DFT results

[r²SCAN] VFeGa(110) surface [I4mm], 6.0 Å slab: calculated band gap = 0.00 eV
[B3PW91] Nb2RuSi2 [C2/m], point defect Va_Ru^×, 30-atom supercell: calculated energy gap between occupied and unoccupied states = 0.000 eV
[HSE12s] ScAlO3(010) surface [P21/m], 8.1 Å slab: calculated lowest direct bandgap = 5.198 eV
[WC] Sr2NH(10-10) surface [R-3m], 6.5 Å slab (remark: doubtful: it includes the strain energy of another functional's geometry): E_surf = 1.04 J/m^2
[GGA-PBEsol] BaSrPBr [R3m] (remark: without LO-TO splitting): highest-frequency Γ mode without LO–TO splitting = 225 cm^-1
[r²SCAN+D3(BJ)] Cs2TaOCl5 [I4mm], neutral Cu interstitial, 36-atom cell, from the pure elements (remark: doubtful: it includes the strain energy of another functional's geometry): E_form = 1.96 eV
[r²SCAN] Ca2AlGeAs [P21/m], (010) surface, 8.5 Å film: valence band maximum below the vacuum level = 3.69 eV
[HSE] LiCrGe2O6 [C2/c]: calculated band gap = 4.58 eV
[HSE] Sc4Rh2Ga(0001) surface [R-3m], 7.3 Å slab: D(E) averaged from about 0.2 eV below to about 0.2 eV above E_F = 0.317 states/eV per atom
[HSE] Hf3RhPd2Al3(10-10) surface [P-62m], 6.2 Å slab (remark: doubtful: it includes the strain energy of another functional's geometry): E_surf = 2.13 J/m^2
[GGA-PBEsol] Co2NiCu2 [I4mm] (remark: without LO-TO splitting): highest-frequency Γ mode without LO–TO splitting = 291 cm^-1
[MS-B86bl] Zr8N3O2(110) surface [C2/m], 11.0 Å slab: electron work function = 2.83 eV
[HSE] IrRh2Co4 [C2/m], (100) surface, 8.5 Å film: magnetization M = 1.54 Bohr magnetons per atom
[SevenNet-l3i5 (machine-learned potential)] Y6IrO12 [R-3], point defect O_i^×, 38-atom cell, μ_i = μ_i(pure element): E_form = 1.25 eV
[MS2] La3PdPtGe4 [Cm] (remark: doubtful: it includes the strain energy of another functional's geometry): E_f = -1.00 eV atom⁻¹
[r²SCAN] LaRhSn5 [P4/mmm], point defect Sb_Sn (11-fold site), 1 in every 20 substituted (remark: doubtful: the cells may differ in a second way, such as a distortion that only some of them made, so their differences needn't come from the stated change): ΔE_sub = -0.03 eV
[HSE] TlSbO4 [Cmmm], (010) surface, 10.8 Å film: calculated band gap = 1.50 eV
[GGA-PBEsol] Mo4Cr [I4/m]: D(E) averaged from about 0.2 eV below to about 0.2 eV above E_F = 0.686 states/eV per atom, modulus of rigidity (Hill average) = 121.3 GPa, Hill Young's modulus E_H = 317.4 GPa, C11 = 451.1 GPa, C12 = 212.7 GPa, C13 = 167.0 GPa
[DFT-LDA] LuPO4(001) surface [I41/a], 13.7 Å slab: E_vac − E_CBM = 2.65 eV
[GGA-PBEsol] FePt4(110) surface [I4/m], 13.0 Å slab: E_surf = 2.50 J/m^2
[DFT-LDA] NbRu2Fe [Fm-3m]: D(E) averaged from about 0.4 eV below to about 0.4 eV above E_F = 0.858 states/eV per atom, DOS spin polarization near E_F = -26.37 %, largest local magnetic moment (spin contribution) = 3.085 Bohr magnetons
[r²SCAN] stannite Cu2CdGeSe4 [I-42m], point defect Pd_Ge, 1 in every 5 substituted: a = 5.721 Å, cell length c = 11.25 Å, average nearest-neighbor distance at the 4-coordinate dopant site = 2.454 Å, change in average atomic volume = -0.300 %
[DFT-LDA] La, (0001) film, about 15 Å thick, with Ce for the outermost La: magnetization M = 0.34 Bohr magnetons per atom
[optB88-vdW] ordered In0.5Ga0.125Al0.375N [Pm]: calculated max. energy gap near E_F = 0.990 eV, calculated energy gap between occupied and unoccupied states = 0.990 eV